perovskite SrHfO3 with 1 In for Hf and 1 F for O in 8 formula units, lowest arrangement found, stress-free, space group P1, pseudocubic axes a ≤ b ≤ c by DFT (LDA) (remark: the same calculation in r2SCAN+rVV10 missed its lab check) → soft-mode frequency (E ∥ a) 195 cm⁻¹, soft-mode frequency along the b axis 195 cm⁻¹, soft-mode wavenumber along c 131 cm⁻¹, relative weight of the soft mode in the phonon part of the permittivity (E ∥ a) 0.08, relative weight of the soft mode in the phonon part of the permittivity (E ∥ b) 0.10, ratio of the soft-mode dielectric strength to the ionic permittivity along c 0.13
amorphous InGaZnO_x (In/Ga/Zn molar ratio 2/3/1), O atom (bonded to 2 In and 1 Ga; to 2 In and 2 Ga without the defect; 3.92 Å from the defect) at interstitial H (charge -1; as a hydroxyl; nearest metals Ga at 2.4 Å, Ga at 2.5 Å, In at 2.6 Å, Ga at 2.7 Å and In at 2.9 Å) by DFT-r2SCAN (remark: not checked against measurements; a learned potential made the glass; it may ionize in a larger cell; metals trap two of the electrons, and in HSE06 such forms are almost never as stable as charge +1; without the cell's charged background, about 0.2 eV higher per unit of positive charge; with the core hole its sign may differ) → initial-state O 1s core-level shift (CLS) from the mean O binding energy in the defect-free film 0.03 eV, initial-state oxygen 1s core-electron binding energy minus that of the same atom without the defect -0.21 eV
hafnium(IV) silicate (HfSiO4) in I41/amd, P_{Si}-B_{Si} associate, in its lowest form at each charge by DFT-HSE06 (remark: not checked against measurements) → V_rel (q = 0) -8.6 Å³, rate of change of formation energy with (001) in-plane biaxial tensile strain at charge 0 81 meV/%, strain derivative of the defect formation energy for uniaxial stress along [100] (tensile strain positive), charge state 0, minimum over defect orientations 37 meV/%, maximum ∂E_form/∂ε over orientations, uniaxial tension along [100] with lateral relaxation, charge state 0 41 meV/%
bare Ir(111), O atom (bonded to 3 Ir of the surface) of the adsorbed product of the step OMe* → O* + CH3* (earlier: OMe is adsorbed alone), coverage 0.98 per nm² by RPBE ΔSCF on r2SCAN+rVV10 geometries (remark: not checked against measurements; the product may have lower forms) → core-level O 1s binding-energy shift (relative to O bonded to H and C in gaseous MeOH, after adding the adsorbate-free surface's work function) -3.47 eV
zinc-blende ZnS, Cl_{i} center by DFT-HSE06 → r_min(Cl–S), charge state q = +1 2.09 angstrom, r_min(Cl–Zn), charge state q = -1 2.34 angstrom
reconstructed amorphous InGaZnO4 with OH, plus 5.2 HF per nm², recoil ejection of Zn(OH2) from the surface, kick along the outward normal to the group Zn(OH2) as a whole, which has 2 Zn-O and 2 Zn-F bonds to the surface and whose Zn lies 2.09 Å below the highest atom, 1.16 nm² cell at 0 K, one trajectory after a recoil of 14.45 eV, the departing fragment being the kicked atoms with any ligands that hung on them, less any that have broken away by r2SCAN molecular dynamics (remark: may be off, as the trajectory didn't conserve energy well; a learned potential made the glass) → spin moment integrated in the departing fragment's atomic spheres at 8.8 fs 0.00 Bohr magnetons, spin moment integrated in the departing fragment's atomic spheres at 17.8 fs 0.00 Bohr magnetons, spin moment integrated in the departing fragment's atomic spheres at 28.3 fs 0.00 Bohr magnetons, spin moment integrated in the departing fragment's atomic spheres at 38.8 fs 0.00 Bohr magnetons, spin moment integrated in the departing fragment's atomic spheres at 52.3 fs 0.00 Bohr magnetons, spin moment integrated in the departing fragment's atomic spheres at 68.8 fs 0.18 Bohr magnetons
a rearranged form of fluorinated α-Al2O3(1-102), with terminal F and bridging F, after adsorbing 6.6 HF per nm², 1.22 nm² cell by r2SCAN+rVV10 (remark: a rebuilt layer, which a real surface needn't reach) → initial mean Bader charge on lifted surface O with 2 bonds to added H -1.71 e, post-modification mean Bader charge, lifted surface O bonded to 2 added H -1.34 e, ⟨d(O–Al)⟩ before modification (unbroken back bonds, lifted surface O bound to 2 added H) 1.798 angstrom, O–Al bond length following modification, averaged over the intact back bonds of raised surface O bonded to 2 added H 1.868 angstrom
polar orthorhombic (Pca21) ZrO2 with Ti on 12.5% of the cation sites, (111) film at +2% biaxial strain, one quasi-random Zr28Ti4O64 cell, uniform polarization reversal with oxygen crossing the cation planes, through Pbcm by r2SCAN+rVV10 (remark: this method missed its lab check; the polar phase is strongly distorted; real films switch at far lower fields) → intrinsic switching field from the maximum slope of the energy path, forward 11.8 MV/cm, backward-switching intrinsic Ec, from the steepest gradient of the energy–polarization path 12.4 MV/cm
amorphous InGaZnO_x (In/Ga/Zn molar ratio 2/1/2), In atom (neighbours O at 2.03, 2.12, 2.27, 2.34 and 2.53 Å; H at 1.80 Å; nearest metal Ga at 3.08 Å; 1.8 Å from the defect) at an O vacancy with one H 3.5 Å away (charge -1; as H on metal; the missing O was bonded to 2 In and 1 Zn; the metals nearest to the vacant site are In at 1.6 Å, Zn at 1.7 Å, Zn at 1.8 Å, In at 3.6 Å and Zn at 4.0 Å) by LAK on r2SCAN geometries (remark: such values missed their lab check, which had only other elements; a learned potential made the glass; metals trap two of the electrons, and in HSE06 such forms are almost never as stable as charge +1) → nuclear quadrupole interaction constant C_Q(¹¹⁵In) -367 MHz, quadrupole asymmetry parameter η 0.29
amorphous In-Zn-O with In:Zn = 1:2, O atom (neighbours Zn at 1.96 Å (which has 4 O), Zn at 1.98 Å (4 O), Zn at 1.99 Å (4 O), In at 2.09 Å (5 O)), defect-free, quenched sample 4, 1 eV broadening, energy scale calibrated to ZnO's measured peak by r2SCAN with a full core hole (remark: not checked against measurements; a learned potential made the glass) → absolute height of the 1st of 3 peaks in the oxygen K-edge absorption spectrum 0.88 Mb, oxygen K-edge photoabsorption cross section at peak 2 of 3 0.98 Mb, photoabsorption cross-section σ at the 3rd of 3 O K-edge peaks 0.78 Mb
amorphous Ga-Zn oxide (Ga:Zn = 5:1), O atom (bonded to 2 Ga and 1 Zn at 1.83 to 1.94 Å), defect-free, quenched sample 7 by DFT-r2SCAN (remark: such values missed their lab check; a learned potential made the glass) → oxygen-17 quadrupolar coupling C_Q 6.51 MHz, quadrupole asymmetry parameter η 0.30
ordered Ga0.875Al0.125As in F-43m, La_{Ga} center, an ordered alloy, on the 4a site with 4 As neighbours at a mean 2.46 Å, with the pure elements as reservoirs by rev-vdW-DF2 with HSE06 band edges (remark: not converged with the cell's size; not checked against measurements) → defect formation energy E^f for a mid-gap Fermi level 0.35 eV, q minimizing the formation energy E_f(q) at EF = Eg/2 above the VBM 0.00 e
P42/nmc tetragonal HfO2:(Y,H), Y on 3.12% of cation sites, H on 1.56% of anion sites, stress-free, one quasi-random Hf31YO63H cell by r2SCAN+rVV10 (remark: not checked against measurements) → pseudocubic short-axis length 5.054 angstrom, bpc (apc ≤ bpc ≤ cpc) 5.054 angstrom, longest pseudocubic lattice parameter 5.178 angstrom
atomic O on Rh (111) pre-dosed with Me-amd at 2.5 nm⁻², 1.57 nm² cell, Me-amd: N,N'-dimethylacetamidinate by rev-vdW-DF2 (remark: this method missed its lab check on clean surfaces; the clean surface's cell may differ in width) → change in adsorption energy relative to the clean surface (positive = weaker binding) -0.05 eV
amorphous In-Zn-O with In:Zn = 1:1, O atom (bonded to 3 In and 1 Zn; 3.20 Å from the defect) at interstitial H (charge -1; as a hydroxyl; nearest metals In at 2.6 Å, In at 2.7 Å, In at 3.2 Å, In at 3.2 Å and In at 3.4 Å) by DFT-r2SCAN (remark: such values missed their lab check; a learned potential made the glass; it may ionize in a larger cell; metals trap two of the electrons, and in HSE06 such forms are almost never as stable as charge +1) → oxygen-17 quadrupolar coupling C_Q 1.56 MHz, quadrupole asymmetry parameter η 0.80
nickel (Ni) in Fm-3m, freestanding 1.84 nm (110) film, 15 atomic layers by DFT-PBEsol → largest local magnetic moment on any atom 0.75 Bohr magnetons, algebraically smallest magnetic moment on any atom (largest moment defined as positive) 0.60 Bohr magnetons, net magnetic moment per 15-atom cell (sum of atomic moments) 9.63 Bohr magnetons